DFT results

compound	space group	case	method	remark	result
MoP2	C2/m	-	PW91	-	density of electronic states g(E) within roughly 0.2 eV on either side of the Fermi level 0.245 states/eV per atom
Ni₄Cu₃In₇ intermetallic	P3m1	external pressure of 10 GPa	DFT (PBE)	doubtful	volume 16.8 Å^3/atom
MgPt intermetallic	Pm3̄m	-	EAM (force field)	-	total energy with respect to the P213 structure -103.6 meV per atom
HfZrN₂Br₂	-	two-dimensional crystal, uniaxially strained in-plane by +6%, normal to a shortest lattice vector, remaining dimensions unchanged	r2SCAN meta-GGA	-	CBM effective mass 0.59 m_0
Sn5Ge2Si5	Pmm2	-	DFT (PBE)	-	volume 27.3 Å^3/atom
TiSiC2	P3m1	-	r2SCAN meta-GGA	-	static εr 17.7
Fe₅Co₃Pt₂ intermetallic	P4/mmm	-3% equibiaxial strain in (001), other strain components zero	DFT-LDA	-	density of electronic states g(E) within roughly 0.2 eV on either side of the Fermi level 1.038 states/eV per atom; degree of spin polarisation around EF -35.54 %; maximum local spin moment 2.593 μB
TaSbBr	-	two-dimensional crystal	r2SCAN meta-GGA	without LO-TO splitting	maximum zone-center phonon frequency (no LO-TO splitting) 225 cm-1
lithium vanadium niobium oxide LiVNbO₄	P4₃22	-	DFT-LDA	not the ground state; doubtful: it includes the strain energy of another functional's geometry	formation energy -2.62 eV atom⁻¹
Ta₃N₅ (tantalum(V) nitride)	Imm2	+1.5% isotropic strain within the (001) plane	DFT (PBEsol)	-	hole effective mass mh* harmonically averaged over directions 1.135 m_0; energy relative to the unstrained structure 8.425 meV per atom; mean in-plane stress σ∥ (positive = tensile) 7.664 GPa
Bi4Se3Te3	Pm	+1% biaxial strain in the (001) plane	PBE+D3	doubtful: the k-points may have missed a band edge, or a crossing of bands	theoretical energy gap 0.61 eV
Al₂B₃N₃P₂	Cm	external pressure of 10 GPa	HSE03	-	theoretical energy gap 1.24 eV